Crystal & Symmetry & Method & Mean atomic volume [Å³/atom] \\
\hline
Hf$_4$Ru & P$\bar{1}$, #2 & PET-MAD-S 1.6 (machine-learned potential) & 20.1 \\
Zn₃SSeTe & Imm2 & r²SCAN & 23.4 \\
CuCoSnSe$_4$ & Imma, #74 & PBEsol & 20.3 \\
CaZrSiGeO$_7$ & P1, #1 & r²SCAN & 13.0 \\
La$_2$Sr$_2$Zn & Fmmm, #69 & r²SCAN & 40.4 \\
Ca2ScSbO6 & Fm-3m & r²SCAN & 12.7 \\
Sr2Mg2GaSn & P21/m & r2SCAN+rVV10 & 28.7 \\
Ca4BiTe2Br & I4/mmm & PBEsol & 31.0 \\
TaPt$_8$ & I4/mmm, #139 & EAM (force field) & 15.4 \\
CdMg$_2$S$_3$ & Cm, #8 & PET-OMAD-S (machine-learned potential) & 23.3 \\
PdNi$_2$P & Cmcm, #63 & MACE-MPA-0 (machine-learned potential) & 12.2 \\
PbSi2Ge2O9 & Ama2 & r²SCAN & 12.9 \\